* BaPb7Zr4Ti4O24 (space group Fmm2): r²SCANh net magnetic moment μ 0.00 μB per atom
* ThAsS (space group P4/nmm), (001) surface: RPBE energy of nitrogen adsorption with the revised Perdew–Burke–Ernzerhof (RPBE) functional 1.06 eV
* RbEr(SeO3)Cl2 (space group P21/c): r2SCAN theoretical density 3.95 g/cc, formation energy ΔE_cp relative to the most competing phases -1 meV/atom
* Fe2Rh5Ge (space group Pbam): r2SCAN shear modulus of elasticity 96 GPa, modulus of elasticity 252 GPa
* RhCd2 (space group P4/mmm): r²SCAN+rVV10 formation energy from the elements -0.16 eV atom⁻¹
* Sr4Ir6O19 (space group I23): r2SCAN V/N 13.8 Å3/atom
* arsenopyrite-type FeAsSe: HSE06 theoretical band gap 1.14 eV; vs experiment: band gap = 0.6 eV (arsenopyrite type, ceramic, thermal gap, from data at 600-900 K, resistivity versus temperature)
* Hg5TeSe4 (space group P3m1): r²SCAN+rVV10 shear modulus of elasticity 12 GPa, modulus of elasticity 32 GPa
* ZrGe3 (space group Cmcm): r²SCAN+rVV10 theoretical density 7.06 g/cc, formation energy ΔE_cp relative to the most competing phases 90 meV/atom, energy of cohesion 4.95 eV atom⁻¹, Fermi-level density of states 0.25 per eV per atom
* Sr6Cd5 (001) (space group Immm): RPBE (remark: relaxed again to a volume 9% larger than its try's) energy of hydrogen adsorption with the revised Perdew–Burke–Ernzerhof (RPBE) functional -0.44 eV
* Mg16Sn16SbAs16P15 (space group C2): HSEsol theoretical band gap 1.62 eV
* zinc-blende gallium nitride, Ar_i: r²SCAN, against HSE06's band edges donor transition level below the conduction band minimum 0.81 eV, deepest defect level measured from the nearest band edge 1.48 eV
* GaAlSb2 (space group R3m): HSE06 with spin-orbit coupling theoretical band gap 0.82 eV
* Hf9Mo4Si (space group P63/mmc): r2SCAN K_0 145 GPa
* ScRhGe (101) (space group Pnma): RPBE energy of hydrogen adsorption with the revised Perdew–Burke–Ernzerhof (RPBE) functional -0.58 eV, CO adsorption energy (RPBE) -1.766 eV, ΔE_H* − ΔE_CO* from RPBE 1.18 eV
* ZnPdP2O7 (space group Imma): the study of doping limits (r²SCAN, against HSE06's band edges) n-type doping limit below the conduction band minimum 0.83 eV, VBM-referenced Fermi energy at the hole-doping limit -0.94 eV, doping limit (lesser of n-type and p-type) -0.94 eV